DFT-HSE06 predicts that trigonal sodium gold arsenide Na2AuAs (No. 152) has a computed minimum direct band gap of 1.65 eV.
r2SCAN+rVV10 gives Pb4HgS5 (Amm2) a volumetric mass density of 7.52 g/cc, an energy relative to the most stable decomposition products of 29 meV atom⁻¹ and an atomisation energy per atom of 3.41 eV/atom.
r2SCAN+rVV10 gives RbSc2NTe2 (P4/mmm) a volumetric mass density of 4.73 g/cc, an energy relative to the most stable decomposition products of 183 meV atom⁻¹ and an atomisation energy per atom of 4.73 eV/atom.
DFT-PBE predicts that orthorhombic Mn2SmSiC (No. 63) (remark: 4f moments left out) has a net magnetization of 0.54 Bohr magnetons per atom.
DFT-r2SCAN gives tetragonal magnesium titanium nitride MgTiN2 (No. 141) (non-spin-polarized) a modulus of rigidity of 173 GPa and an E of 415 GPa.
r2SCAN+U gives tetragonal TiMn2O2F4 (No. 102) a computed minimum direct band gap of 3.02 eV.
DFT-r2SCAN predicts that hexagonal Sr-Cd-Sn compound SrCdSn (No. 189) has a volumetric mass density of 6.04 g/cc, an atomisation energy per atom of 2.64 eV/atom and a total density of states (TDOS) at EF of 0.129 per eV per atom.
DFT-r2SCAN predicts that orthorhombic ZnCu2GeS4 has a computed E_gap of 0.91 eV. As measured, it has a band gap of 2.1 eV (orthorhombic).
DFT-r2SCAN predicts that monoclinic aluminum rhenium oxide AlReO4 (No. 13) has a computed E_gap of 0.26 eV.
DFT-HSE06 gives rhombohedral WMg2Te2Cl4 (No. 160) a computed minimum direct band gap of 1.35 eV.
r2SCAN+rVV10 gives rhombohedral ZnSi2O2N2 (No. 166) an atomic volume of 10.1 Å^3/atom.
r2SCAN+rVV10 predicts that trigonal MnC6I2 (No. 164) (remark: the magnetic order is undecided) has a largest site-resolved magnetic moment of 4.59 μB, a saturation magnetisation μ_0M_s of 0.36 T, an unsigned degree of spin polarisation at EF of 0.0 % and an E(lowest non-FM order) − E(FM) of 0.0 meV per magnetic atom.